With r2SCAN meta-GGA, we obtain for BaMg6Si2 (P4/mmm) a ΔE_f of -0.20 eV per atom.